First-principles data

## Sr2OIF (Cmme, no. 67)
r2SCAN + spin-orbit coupling results
r2SCAN gap with SOC: 3.57 eV

## chalcopyrite InGaP2
r2SCAN + spin-orbit coupling results
r2SCAN gap with SOC: 1.57 eV
experiment: Ga0.5In0.5P (alloy, F-43m): band gap = 1.9 eV (298 K, direct, disordered, lattice-matched to GaAs, spectroscopic ellipsometry)

## Sr3B6O11F2 (P21, no. 4)
r2SCAN + spin-orbit coupling results
r2SCAN gap with SOC: 6.08 eV

## Sr2Sn (Fm-3m, no. 225)
r2SCAN + spin-orbit coupling results
r2SCAN gap with SOC: 0.65 eV